Simulation summary

[PBEsol+D3(BJ)] NaPSe3 (C2/m) (remark: doubtful): hole mass (harmonic mean over directions) = 0.744 m_e
[GGA-PBEsol] MgZn₂NiO₄ (Cmmm): hole mass (harmonic mean over directions) = 1.888 m_e, shear modulus (Hill average) = 84.83 GPa, Young's modulus (Hill average) = 220.9 GPa, highest zone-centre vibration of the computed cell = 527.4 cm⁻¹, largest spin moment on one atom = 1.571 μB, energy of mixing from Mg3NiO4 and Zn3NiO4 in the Cmmm structure = 2.976 meV/atom
[HSE06+D3(BJ)] GeSbSe₃ (R3̄): hole mass (harmonic mean over directions) = 0.243 m_e
[mBEEF] Ba3La3YO9 (R3): hole mass (harmonic mean over directions) = 1.620 m_e
[HSE06 hybrid DFT] FrLiHgSe₂ (I4̄m2): hole mass (harmonic mean over directions) = 0.433 m_e
[r2SCAN meta-GGA] MgCd₅Hg₂Se₈ (Cm): hole mass (harmonic mean over directions) = 0.182 m_e, energy of mixing from Cd3HgSe4 and Mg3HgSe4 in the R3m structure = 0.699 meV/atom
[DFT-LDA] CdSn₂I₆ (C2/m): hole mass (harmonic mean over directions) = 0.802 m_e
[PBEsol+SOC] Cs₄RhO₄ (C2/m) (remark: doubtful): hole mass (harmonic mean over directions) = 2.554 m_e